{"formula": "the reaction CH2CHCO* → CHCHCO* + H* on Ni(111)", "xc": "harmonic transition-state theory on optB88-vdW//rev-vdW-DF2", "remark": "the same calculation in rev-vdW-DF2 missed its lab check on barriers", "log10 of the forward rate constant in s⁻¹ (200 °C)": 8.9, "log10 of the forward rate constant in s⁻¹ (300 °C)": 9.7, "log10 of the forward rate constant in s⁻¹ (400 °C)": 10.2, "log10 of the backward rate constant in s⁻¹ (300 °C, per site at unit coverages)": 7.7}
{"formula": "Rh(hfac)(CO)2(ads) → Rh(hfac)(CO)(ads) + CO(ads) on Rh(111) bearing 15.9 Zn atoms per square nanometre", "case": "1.57 nm² cell, hfac: hexafluoroacetylacetonate", "xc": "harmonic transition-state theory on rev-vdW-DF2", "remark": "this method missed its lab check on clean surfaces' barriers; the barrier may be too high, as the path starts above the reactants' lowest state; may be too fast, as any rise to the separated fragments isn't counted", "log10 of the forward rate constant in s⁻¹ (200 °C)": 4.9, "log10 of the forward rate constant in s⁻¹ (300 °C)": 6.6, "log10 of the forward rate constant in s⁻¹ (400 °C)": 7.8, "log10 of the reaction probability per collision from the gas (300 °C)": -3.9}
{"formula": "F-transfer step from adsorbed CF3 to the Ir(100) surface, CF3* → CF2* + F*", "xc": "harmonic transition-state theory on rev-vdW-DF2", "remark": "this method missed its lab check on barriers", "log10 of the forward rate constant in s⁻¹ (200 °C)": 9.8, "log10 of the forward rate constant in s⁻¹ (300 °C)": 10.3, "log10 of the forward rate constant in s⁻¹ (400 °C)": 10.7, "log10 of the backward rate constant in s⁻¹ (300 °C, per site at unit coverages)": 7.0}
{"formula": "the reaction CH3OH* → CH3* + OH* on Al/Cu-terminated η2-CuAl(001) (axes b < c < a)", "xc": "harmonic transition-state theory on RPBE//rev-vdW-DF2", "log10 of the forward rate constant in s⁻¹ (200 °C)": 1.6, "log10 of the forward rate constant in s⁻¹ (300 °C)": 3.7, "log10 of the forward rate constant in s⁻¹ (400 °C)": 5.2, "log10 of the backward rate constant in s⁻¹ (300 °C, per site at unit coverages)": -11.6, "log10 of the reaction probability per collision from the gas (300 °C)": -8.9}